DFT results

Compound & Case & Theory & Remark & Result \\
\hline
β-silicon nitride & Ti–Si defect pair (Ti_Si–Si_N), defect charge +2, Cs point symmetry & PBEsol at r2SCAN's lattice & the ground state's spin is unsure & bond length Si-N (the shortest at the defect) 1.672 Å \\
bare W(110) & Si atom (bonded to N and H, and to 3 W of the surface) of intact adsorbed SiH3(NiPr2), coverage 0.88 per nm² & r2SCAN+rVV10 & partly dissociated, with a bond stretched by over 18%; at best metastable, as a reacted form is lower & bond length Si-N 1.70 Å; bond length Si-H 1.70 Å; shortest bond length Si-W (to the surface) 2.49 Å; longest bond length Si-W (to the surface) 2.67 Å; height above the adsorbate-free surface's top heavy atom 1.9 Å \\